First-principles data

| crystal | space group | case | method | remark | result |
|---|---|---|---|---|---|
| Ti3Nb3GeSi2 | P-62m | (10-10) slab, thickness t = 11.8 Å | r2SCAN | - | DOS near EF (about ±0.2 eV) 0.812 states/eV per atom |
| TaPd | P4/nmm | (100) slab, thickness t = 6.6 Å | rVV10 | - | DOS near EF (about ±0.2 eV) 1.313 states/eV per atom |
| SrRuGa | P4/nmm | (101) slab, thickness t = 3.8 Å | PBEsol | - | DOS near EF (about ±0.2 eV) 0.608 states/eV per atom |
| Y6C2NTe3 | - | thin film exposing the (010) face, t_film ≈ 11 Å, surface ∥ parent {11-20}_hex, Se replacing the outermost Te | mBEEF | - | DOS near EF (about ±0.2 eV) 0.453 states/eV per atom |
| NbCo | Pnma | (010) slab, thickness t = 5.9 Å | HSE06 | - | DOS near EF (about ±0.2 eV) 0.698 states/eV per atom |
| TaW6 | - | thin film exposing the (10-10) face, slab thickness ca. 10 Å, Miller indices {541} in the underlying cubic lattice, Nb substitution at the outermost W positions | PBEsol | - | DOS near EF (about ±0.2 eV) 0.735 states/eV per atom |
| Au6Ag2In | C2/m | (010) surface, 8.3 Å film | EV93 | doubtful | DOS near EF (about ±0.2 eV) 0.339 states/eV per atom |
| rocksalt zirconium mononitride | Fm-3m | - | PBEsol | - | DOS near EF (about ±0.2 eV) 0.326 states/eV per atom; avg. Fermi velocity vF 10.33 10⁵ m/s |
| SrPd2GaSn | P4/nmm | - | LDA | - | DOS near EF (about ±0.2 eV) 0.570 states/eV per atom |
| ThIrSi3 | I4mm | (100) surface, 4.2 Å film | r2SCAN | - | DOS near EF (about ±0.2 eV) 0.478 states/eV per atom |
| MgLaPd4In2 | R-3m | (11-20) slab, thickness t = 6.8 Å | LDA | doubtful | DOS near EF (about ±0.2 eV) 0.576 states/eV per atom |
| Y4Ru3Ni | I4/mmm | (100) slab, thickness t = 7.1 Å | HISS | doubtful | DOS near EF (about ±0.2 eV) 0.735 states/eV per atom |
| V2MoSe6 | C2/m | 2D form, 2-layer | r²SCAN+D3(BJ) | doubtful | DOS near EF (about ±0.2 eV) 0.294 states/eV per atom |
| NiAuSnSb | P3m1 | (11-20) surface, 4.1 Å film | HSE06 | - | DOS near EF (about ±0.2 eV) 0.398 states/eV per atom |
| CrRu3 | Imm2 | - | HISS | - | DOS near EF (about ±0.2 eV) 0.776 states/eV per atom; avg. Fermi velocity vF 5.123 10⁵ m/s |
| CaPtAl4 | Cmcm | (110) surface, 8.1 Å film | HSE06 | - | DOS near EF (about ±0.2 eV) 0.360 states/eV per atom |
| NiCuF6 | R-3 | (11-20) slab, thickness t = 9.7 Å | PBEsol | - | DOS near EF (about ±0.2 eV) 0.396 states/eV per atom; spin polarization around the Fermi energy -80.13 %; highest spin magnetic moment among all atomic sites 1.799 μB |
| AgCu9 | P4/m | - | PBEsol+D3 | - | DOS near EF (about ±0.2 eV) 0.281 states/eV per atom |
| VPd3 | P63/mmc | (0001) surface, 4.4 Å film | HISS | - | DOS near EF (about ±0.2 eV) 0.384 states/eV per atom; spin polarization around the Fermi energy 22.90 %; highest spin magnetic moment among all atomic sites 2.526 μB |
| AgTeSe4 | P2/c | (110) surface, 11.9 Å film | WC | - | DOS near EF (about ±0.2 eV) 0.425 states/eV per atom |
| Mg4Sn3 | Immm | (001) slab, thickness t = 11.3 Å | PBEsol | - | DOS near EF (about ±0.2 eV) 0.406 states/eV per atom |
| NpAl4 | Imma | - | SOGGA | not the ground state | DOS near EF (about ±0.2 eV) 1.707 states/eV per atom; spin polarization around the Fermi energy 77.19 %; highest spin magnetic moment among all atomic sites 3.606 μB |
| Pd6Cu2Ge | C2/m | (001) slab, thickness t = 15.4 Å | v2-sregTM | - | DOS near EF (about ±0.2 eV) 0.522 states/eV per atom |
| ScAuZnIn | F-43m | (110) slab, thickness t = 4.7 Å | r²SCAN+SOC | doubtful | DOS near EF (about ±0.2 eV) 0.627 states/eV per atom |